DFT results

α-cristobalite SiO2(101) with 4.9 single silanols per nm², band of the O-H stretch of OH bonded to Hf and Si (one mode per cell) at the reacting site before the step Hf-O-H* + Hf(NMe2)4 → Hf-O-Hf(NMe2)3* + HNMe2 (earlier: HfCl4 binds at O-H and loses Cl as HCl, then H2O replaces the grafted group's Cl with OH, releasing HCl (three times)), 1.6 nm² cell
functional: rev-vdW-DF2
remark: not checked against measurements
infrared intensity per cell for polarization perpendicular to the surface: 14 km/mol